Calculated properties

Nb4SnC2Se in #187 | r²SCAN | wavelength of the dip in R(λ): 420 nm | reflectance at the dip minimum: 39 %
Sc3CoAl3Ge2 in P-62m | r²SCAN | wavelength of the dip in R(λ): 550 nm | reflectance at the dip minimum: 47 %
WAl6Ge in Pm-3 | r²SCAN | wavelength of the dip in R(λ): 520 nm | reflectance at the dip minimum: 54 %
VCrRuSi in F-43m | r²SCAN | wavelength of the dip in R(λ): 400 nm | reflectance at the dip minimum: 58 %